Co₃SiGe₂ in P3̄m1, no. 164
functional: LDA
remark: doubtful: it includes the strain energy of another functional's geometry
enthalpy of mixing ΔH_mix from the Pm3̄m end members CoSi and CoGe: 26.83 meV atom⁻¹